Relaxed structures from a DFT study of Mg on Hf's site in a stack of monoclinic HfO2(010) between TiN(001) electrodes with 7.5 more O per nm²

They can include metastable forms and reference structures, such as a clean host or a free molecule. Learned potentials proposed many of the starting structures, and made any amorphous part.

A periodic cell (Hf55MgN60O128Ti60), relaxed in r2SCAN:
304
Lattice="10.59 0 0 3.6134 10.0883 0 0.1705 -0.6816 30.7804" pbc="T T T"
Ti 1.551 4.222 0.032
Ti 3.849 5.945 0.017
Ti 12.725 8.46 0.041
Ti 3.261 1.696 0.152
N 10.05 4.817 0.206
N 5.918 5.458 0.239
N 8.253 7.2 0.151
N 9.542 0.349 0.336
N 1.194 2.136 0.313
N 7.532 3.063 0.329
N 3.566 3.825 0.296
N 12.405 6.343 0.253
N 4.229 7.946 0.335
N 10.681 8.866 0.254
N 6.547 9.675 0.341
N 5.27 1.406 0.352
Ti 9.99 4.691 2.134
Ti 8.277 7.193 2.107
Ti 7.654 2.994 2.198
Ti 10.609 8.863 2.237
Ti 9.41 0.463 2.294
N 7.353 0.887 2.26
Ti 5.312 1.302 2.326
N 3.224 1.716 2.345
Ti 1.136 2.142 2.291
N 12.055 4.244 2.259
N 7.974 5.104 2.298
Ti 5.943 5.497 2.258
N 3.868 5.912 2.306
Ti 12.37 6.349 2.308
N 12.705 8.437 2.309
N 8.602 9.269 2.349
Ti 6.556 9.667 2.318
N 0.888 0.017 2.353
N 9.698 2.579 2.377
N 5.61 3.415 2.399
Ti 3.567 3.821 2.371
N 10.312 6.776 2.357
N 6.256 7.575 2.379
Ti 4.218 8.005 2.356
N 9.393 0.452 4.445
N 1.164 2.142 4.443
Ti 12.042 4.263 4.412
N 10.007 4.671 4.433
N 12.372 6.34 4.449
Ti 10.3 6.753 4.443
N 4.177 8.011 4.443
Ti 12.675 8.421 4.428
N 10.644 8.855 4.442
Ti 0.863 0.029 4.486
Ti 7.334 0.887 4.479
N 5.287 1.3 4.494
Ti 3.244 1.712 4.457
Ti 9.67 2.605 4.451
N 7.654 2.979 4.527
Ti 5.622 3.379 4.5
N 3.537 3.819 4.467
Ti 7.992 5.062 4.494
N 5.931 5.489 4.478
Ti 3.864 5.918 4.471
N 8.285 7.171 4.484
Ti 6.271 7.58 4.496
Ti 8.606 9.275 4.473
N 6.549 9.692 4.472
N 9.728 2.573 6.472
Ti 4.162 7.976 6.513
N 12.702 8.412 6.498
N 0.873 0.021 6.574
Ti 9.369 0.401 6.557
N 3.187 1.74 6.562
Ti 1.107 2.201 6.619
Ti 3.471 3.82 6.552
N 12.033 4.259 6.56
N 7.985 5.065 6.564
N 3.839 5.91 6.615
Ti 12.361 6.357 6.589
N 10.321 6.752 6.569
N 6.241 7.589 6.636
N 8.603 9.267 6.551
Ti 6.595 9.716 6.591
N 7.33 0.842 6.656
Ti 5.289 1.312 6.711
N 5.605 3.404 6.658
Ti 5.928 5.462 6.655
Ti 8.293 7.177 6.734
Ti 10.632 8.837 6.681
Ti 10.028 4.691 6.826
Ti 7.755 2.938 6.851
Ti 0.876 -0.122 8.607
N 9.432 0.158 8.591
N 5.055 1.462 8.628
N 1.035 2.169 8.599
N 3.417 3.878 8.622
N 4.17 7.983 8.644
N 10.773 8.741 8.611
N 6.5 9.714 8.622
N 8.31 2.394 8.684
N 10.069 4.886 8.733
N 5.819 5.56 8.671
N 12.391 6.388 8.697
N 8.229 7.112 8.712
O 7.456 3.52 8.898
Ti 3.837 5.952 8.858
Ti 6.167 7.615 8.922
Ti 5.356 3.437 8.95
Ti 7.452 0.56 9.083
Ti 2.923 1.921 9.215
Ti 10.428 6.866 9.347
Ti 12.026 4.342 9.353
Ti 12.826 8.348 9.369
Ti 8.126 5.359 9.527
Ti 8.2 9.817 9.776
Ti 9.935 1.785 9.851
O 0.737 0.443 10.464
O 6.267 0.401 10.498
O 2.314 2.949 10.688
O 5.262 3.247 10.727
O 3.522 0.77 10.821
O 3.836 5.779 10.813
O 11.351 7.794 10.844
O 6.043 7.888 10.8
O 8.582 0.765 10.877
O 11.802 5.209 10.932
O 9.286 6.116 10.872
O 9.584 3.125 11.039
O 7.009 5.338 11.092
O 3.122 8.304 11.068
O 8.587 8.575 11.112
Hf 4.847 9.177 11.928
Hf 5.179 4.822 11.992
Hf 12.818 6.672 12.089
Hf 10.345 9.211 12.062
Mg 10.256 4.75 12.154
Hf 7.683 7 12.225
Hf 3.071 2.051 12.396
Hf 8.484 2.051 12.51
O 1.523 0.86 12.982
O 6.862 0.861 13.086
O 4.529 3.349 13.317
O 11.422 5.874 13.329
O 6.147 6.014 13.291
O 3.545 5.753 13.44
O 11.764 8.374 13.399
O 6.454 8.467 13.362
O 7.208 3.332 13.475
O 9.835 3.328 13.544
O 9.126 8.321 13.483
O 3.825 8.366 13.5
O 1.955 3.264 13.582
O 8.75 5.812 13.57
O 9.493 0.834 13.699
O 4.175 0.876 13.691
Hf 5.795 2.004 14.429
Hf 11.123 1.994 14.48
Hf 10.329 6.976 14.541
Hf 5.015 7.073 14.548
Hf 8.466 4.241 14.935
Hf 3.158 4.261 14.925
Hf 12.977 9.243 14.896
Hf 7.681 9.302 14.885
O 0.472 0.256 15.608
O 5.764 0.289 15.593
O 10.087 5.34 15.749
O 4.82 5.352 15.664
O 1.734 2.869 16.04
O 4.38 2.876 15.974
O 7.031 2.872 15.982
O 6.239 7.946 15.961
O 11.533 7.919 15.979
O 9.692 2.845 16.06
O 3.576 7.89 16.062
O 8.864 7.924 16.06
O 2.184 5.365 16.304
O 7.473 5.368 16.32
O 3.114 0.287 16.359
O 8.406 0.27 16.353
Hf 11.104 4.241 17.096
Hf 5.818 4.263 17.056
Hf 5.003 9.314 17.076
Hf 10.29 9.307 17.052
Hf 3.125 1.995 17.491
Hf 8.417 1.976 17.497
Hf 7.598 7.041 17.507
Hf 12.879 7.035 17.522
O 1.411 0.932 18.193
O 6.692 0.926 18.182
O 5.88 5.969 18.213
O 11.194 5.957 18.243
O 4.549 3.372 18.523
O 1.905 3.377 18.64
O 7.196 3.378 18.617
O 9.843 3.371 18.568
O 3.727 8.422 18.568
O 6.378 8.423 18.61
O 9.026 8.424 18.566
O 11.667 8.422 18.62
O 4.043 0.931 18.982
O 9.34 0.919 18.98
O 3.237 5.958 18.955
O 8.528 5.961 18.953
Hf 5.766 1.984 19.645
Hf 11.061 1.978 19.661
Hf 4.943 7.029 19.651
Hf 10.234 7.032 19.658
Hf 3.174 4.246 20.091
Hf 8.464 4.243 20.088
Hf 7.646 9.292 20.083
Hf 12.936 9.286 20.095
O 0.454 0.254 20.778
O 5.75 0.264 20.778
O 4.877 5.322 20.807
O 10.163 5.321 20.814
O 1.737 2.846 21.145
O 7.03 2.852 21.137
O 6.21 7.89 21.125
O 11.503 7.887 21.141
O 9.677 2.845 21.19
O 4.385 2.855 21.186
O 3.564 7.904 21.234
O 8.857 7.908 21.214
O 2.224 5.307 21.535
O 7.509 5.313 21.534
O 3.092 0.247 21.564
O 8.385 0.248 21.567
Hf 5.817 4.242 22.232
Hf 11.106 4.231 22.226
Hf 4.989 9.274 22.253
Hf 10.28 9.282 22.253
Hf 3.113 1.962 22.66
Hf 8.403 1.96 22.672
Hf 7.591 7.035 22.667
Hf 12.886 7.02 22.68
O 1.391 0.894 23.385
O 6.681 0.896 23.405
O 5.935 5.906 23.479
O 11.238 5.89 23.46
O 4.538 3.362 23.693
O 9.828 3.359 23.682
O 6.382 8.41 23.738
O 9.027 8.41 23.747
O 1.874 3.329 23.77
O 7.162 3.33 23.769
O 3.733 8.41 23.789
O 11.671 8.394 23.77
O 8.622 5.932 24.022
O 4.033 0.923 24.149
O 9.313 0.898 24.146
O 3.312 5.937 24.062
Hf 11.017 1.96 24.825
Hf 4.963 7.037 24.847
Hf 10.259 7.008 24.818
Hf 5.721 1.97 24.851
Hf 3.097 4.238 25.163
Hf 8.373 4.272 25.162
Hf 7.588 9.301 25.298
Hf 12.903 9.272 25.319
O 5.605 0.32 26.118
O 10.879 0.336 26.057
O 9.567 2.954 26.227
O 6.194 7.996 26.222
O 1.652 2.797 26.34
O 6.92 2.882 26.334
O 4.33 3.017 26.286
O 9.847 5.498 26.269
O 4.525 5.56 26.3
O 8.868 7.942 26.304
O 11.546 7.871 26.268
O 12.487 5.249 26.397
O 7.214 5.344 26.393
O 3.59 7.978 26.461
O 8.18 0.284 26.686
O 2.922 0.383 26.653
Hf 10.291 9.111 27.336
Hf 5.039 9.283 27.354
Hf 11 4.148 27.516
Hf 5.724 4.39 27.569
Hf 8.325 2.073 27.664
Hf 2.814 6.472 27.713
Hf 8.297 6.509 27.728
Hf 3.177 2.117 27.783
O 10.035 2.609 28.616
O 11.659 5.696 28.64
O 4.929 2.798 28.715
O 6.598 5.898 28.712
O 9.936 7.475 28.748
O 9.234 5.035 28.84
O 0.587 0.256 28.941
O 1.923 3.281 28.912
O 7.261 3.396 28.908
O 4.024 5.339 28.892
O 7.65 8.121 28.895
O 12.973 7.915 29.045
O 5.223 8.144 29.041
O 6.293 -0.184 29.122
O 3.262 0.734 29.183
O 8.496 0.787 29.23
Ti 10.218 1.361 30.022
Ti 10.565 6.1 30.126
Ti 6.394 7.037 30.242
Ti 8.855 8.579 30.211
Ti 8.193 4.348 30.402
Ti 5.737 2.812 30.461
Ti 4.775 9.238 30.555
Ti 7.449 0.268 30.686

A periodic cell (Hf55MgN60O128Ti60), relaxed in r2SCAN:
304
Lattice="10.59 0 0 3.6134 10.0883 0 0.1705 -0.6816 30.7804" pbc="T T T"
Ti 1.578 4.236 0.017
Ti 3.889 5.969 0.035
Ti 12.752 8.474 0.036
Ti 3.285 1.722 0.152
N 10.102 4.814 0.206
N 5.957 5.478 0.239
N 8.294 7.231 0.152
N 9.579 0.374 0.333
N 5.309 1.433 0.345
N 1.229 2.164 0.312
N 7.58 3.086 0.334
N 3.591 3.851 0.297
N 12.437 6.375 0.257
N 4.263 7.973 0.334
N 10.713 8.886 0.252
N 6.577 9.705 0.339
Ti 10.019 4.718 2.122
Ti 8.328 7.221 2.087
Ti 7.702 3.007 2.246
Ti 9.459 0.499 2.264
N 7.398 0.908 2.255
Ti 5.344 1.329 2.303
N 3.277 1.741 2.335
Ti 1.176 2.187 2.324
N 12.1 4.277 2.272
N 8.023 5.14 2.288
Ti 5.986 5.537 2.277
N 3.905 5.942 2.301
Ti 12.405 6.36 2.308
N 12.748 8.468 2.314
Ti 10.669 8.905 2.258
N 8.639 9.301 2.345
Ti 6.603 9.671 2.308
N 0.926 0.043 2.355
N 9.741 2.605 2.376
N 5.637 3.443 2.385
Ti 3.628 3.859 2.35
N 10.355 6.796 2.357
N 6.298 7.609 2.369
Ti 4.239 8.031 2.351
Ti 3.292 1.74 4.439
N 1.215 2.168 4.432
Ti 12.065 4.304 4.429
N 10.058 4.697 4.437
Ti 10.354 6.787 4.447
Ti 12.719 8.463 4.436
N 10.687 8.882 4.441
Ti 0.899 0.05 4.46
N 9.437 0.489 4.455
Ti 7.389 0.91 4.472
N 5.344 1.325 4.461
Ti 9.73 2.624 4.46
N 7.701 3.025 4.483
Ti 5.68 3.438 4.489
N 3.577 3.85 4.459
Ti 8.039 5.108 4.483
N 5.978 5.522 4.46
Ti 3.902 5.942 4.462
N 12.416 6.38 4.459
N 8.329 7.209 4.48
Ti 6.306 7.614 4.492
N 4.218 8.043 4.459
Ti 8.656 9.286 4.463
N 6.585 9.727 4.466
N 3.281 1.749 6.521
Ti 1.209 2.195 6.5
Ti 4.171 8.043 6.546
N 12.745 8.461 6.534
N 8.64 9.301 6.524
N 0.91 0.042 6.561
N 9.764 2.6 6.576
Ti 7.755 2.995 6.635
N 5.648 3.441 6.614
Ti 3.557 3.862 6.592
N 12.087 4.279 6.566
N 8.044 5.122 6.57
Ti 5.98 5.541 6.592
N 3.896 5.953 6.622
Ti 12.408 6.359 6.62
N 10.372 6.787 6.566
N 6.283 7.623 6.634
Ti 10.7 8.885 6.635
Ti 6.618 9.718 6.618
Ti 9.438 0.48 6.669
N 7.379 0.901 6.671
Ti 5.301 1.323 6.661
Ti 8.356 7.215 6.733
Ti 10.065 4.735 6.881
N 1.454 1.958 8.508
N 9.439 0.346 8.604
N 5.217 1.408 8.587
N 3.565 3.949 8.59
N 4.185 8.034 8.638
N 10.759 8.832 8.605
N 6.556 9.672 8.609
N 7.679 3.085 8.721
N 5.981 5.548 8.686
N 12.448 6.425 8.726
N 8.267 7.19 8.73
Ti 0.915 -0.014 8.807
N 10.059 5.029 8.77
Ti 5.688 3.501 8.875
Ti 3.932 5.973 8.878
Ti 6.201 7.64 8.916
Ti 7.285 0.67 9
O 11.14 2.826 9.124
Ti 3.274 2.076 9.271
Ti 12.79 8.391 9.308
Ti 10.248 6.951 9.39
Ti 12.113 4.537 9.496
Ti 8.027 5.295 9.503
Ti 9.285 2.466 9.582
Ti 8.242 9.735 9.732
O 6.279 0.311 10.513
O 0.938 0.367 10.538
O 5.368 3.251 10.625
O 8.455 1.173 10.671
O 2.519 3.046 10.707
O 3.682 0.836 10.783
O 3.837 5.817 10.797
O 6.011 7.846 10.816
O 9.199 6.199 10.893
O 11.267 7.83 10.862
O 13.619 8.375 11.028
O 9.192 3.5 11.063
O 6.961 5.313 11.101
O 11.782 5.253 11.062
O 8.472 8.59 11.171
Hf 5.116 4.753 11.961
Hf 4.804 9.093 11.955
Hf 10.228 9.171 12.106
Mg 10.154 4.848 12.221
Hf 12.786 6.788 12.199
Hf 7.6 6.958 12.222
Hf 3.01 1.953 12.393
Hf 8.422 2.092 12.493
O 1.497 0.765 13.042
O 6.84 0.85 13.069
O 4.481 3.26 13.273
O 6.066 5.951 13.278
O 3.484 5.662 13.424
O 11.394 5.898 13.402
O 6.35 8.406 13.404
O 11.678 8.381 13.417
O 7.15 3.312 13.505
O 9.806 3.302 13.532
O 3.676 8.205 13.453
O 9.032 8.268 13.525
O 9.454 0.794 13.642
O 1.903 3.196 13.575
O 8.701 5.766 13.58
O 4.146 0.801 13.684
Hf 5.744 1.957 14.428
Hf 11.069 1.95 14.467
Hf 4.948 7.004 14.555
Hf 10.248 6.953 14.593
Hf 3.091 4.207 14.908
Hf 12.91 9.241 14.904
Hf 7.611 9.256 14.903
Hf 8.414 4.204 14.953
O 0.407 0.21 15.6
O 5.708 0.247 15.601
O 4.758 5.299 15.664
O 10.018 5.312 15.78
O 1.676 2.828 16.039
O 4.323 2.829 15.962
O 6.975 2.833 15.996
O 6.169 7.896 15.975
O 11.473 7.899 15.995
O 9.639 2.808 16.059
O 3.511 7.861 16.053
O 8.799 7.894 16.09
O 8.345 0.251 16.35
O 2.132 5.325 16.299
O 7.41 5.335 16.319
O 3.051 0.249 16.364
Hf 5.761 4.223 17.058
Hf 11.058 4.204 17.101
Hf 4.944 9.276 17.077
Hf 10.233 9.283 17.072
Hf 3.071 1.96 17.491
Hf 8.366 1.953 17.508
Hf 7.537 7.002 17.523
Hf 12.828 6.998 17.52
O 1.357 0.9 18.191
O 6.646 0.899 18.195
O 5.825 5.932 18.22
O 11.149 5.924 18.248
O 4.497 3.339 18.521
O 1.857 3.344 18.64
O 9.793 3.342 18.57
O 7.146 3.352 18.625
O 3.675 8.389 18.567
O 6.325 8.392 18.616
O 8.976 8.397 18.581
O 11.62 8.392 18.623
O 3.996 0.9 18.981
O 9.295 0.89 18.98
O 3.191 5.928 18.955
O 8.483 5.931 18.957
Hf 5.717 1.961 19.655
Hf 11.015 1.95 19.665
Hf 4.894 7.003 19.658
Hf 10.191 7.006 19.664
Hf 3.128 4.219 20.093
Hf 8.42 4.217 20.095
Hf 7.601 9.265 20.088
Hf 12.891 9.259 20.097
O 0.411 0.229 20.78
O 5.702 0.244 20.785
O 4.832 5.298 20.812
O 10.119 5.297 20.819
O 1.695 2.825 21.146
O 6.987 2.832 21.143
O 6.168 7.868 21.129
O 11.462 7.867 21.142
O 4.343 2.833 21.187
O 9.636 2.822 21.191
O 3.523 7.881 21.234
O 8.818 7.886 21.219
O 2.183 5.288 21.534
O 7.47 5.294 21.537
O 3.051 0.228 21.566
O 8.344 0.23 21.565
Hf 5.78 4.226 22.237
Hf 11.069 4.213 22.229
Hf 4.952 9.258 22.256
Hf 10.241 9.267 22.256
Hf 3.078 1.942 22.666
Hf 8.367 1.941 22.677
Hf 7.555 7.016 22.674
Hf 12.85 6.999 22.684
O 1.357 0.879 23.388
O 6.648 0.88 23.41
O 5.904 5.89 23.485
O 11.205 5.873 23.463
O 4.506 3.347 23.694
O 9.795 3.346 23.682
O 6.349 8.397 23.739
O 1.845 3.316 23.77
O 7.131 3.318 23.774
O 3.699 8.398 23.788
O 8.993 8.399 23.75
O 11.639 8.381 23.765
O 8.593 5.92 24.026
O 9.284 0.887 24.144
O 3.285 5.924 24.061
O 4.004 0.911 24.152
Hf 10.989 1.956 24.829
Hf 4.933 7.03 24.849
Hf 10.23 7.001 24.819
Hf 5.695 1.964 24.86
Hf 3.071 4.224 25.165
Hf 8.344 4.26 25.167
Hf 7.559 9.291 25.303
Hf 12.874 9.263 25.316
O 5.572 0.317 26.123
O 10.844 0.334 26.059
O 9.55 2.951 26.226
O 6.163 7.995 26.221
O 1.635 2.796 26.339
O 6.906 2.877 26.338
O 4.314 3.012 26.284
O 9.832 5.492 26.273
O 4.507 5.553 26.302
O 8.845 7.934 26.305
O 11.517 7.874 26.259
O 7.206 5.343 26.405
O 12.475 5.252 26.397
O 3.565 7.97 26.456
O 8.157 0.284 26.686
O 2.894 0.378 26.659
Hf 10.271 9.113 27.332
Hf 5.006 9.284 27.352
Hf 10.99 4.158 27.515
Hf 5.714 4.405 27.585
Hf 8.318 2.071 27.668
Hf 2.818 6.46 27.72
Hf 8.302 6.503 27.74
Hf 3.177 2.111 27.783
O 10.036 2.623 28.609
O 11.668 5.696 28.647
O 4.934 2.808 28.715
O 6.599 5.918 28.715
O 9.955 7.483 28.748
O 0.619 0.297 28.943
O 1.936 3.288 28.909
O 7.261 3.399 28.917
O 9.242 5.04 28.857
O 4.042 5.347 28.897
O 7.677 8.129 28.903
O 13.002 7.922 29.04
O 5.249 8.176 29.044
O 6.324 -0.168 29.119
O 3.308 0.744 29.186
O 8.532 0.793 29.23
Ti 10.242 1.406 30.032
Ti 10.582 6.122 30.134
Ti 6.421 7.069 30.243
Ti 8.89 8.598 30.216
Ti 8.197 4.334 30.423
Ti 5.771 2.826 30.46
Ti 4.806 9.279 30.553
Ti 7.485 0.293 30.687
